Simulation summary

[HSE06] triclinic PdS2F6 in P-1: calculated electronic band gap = 3.51 eV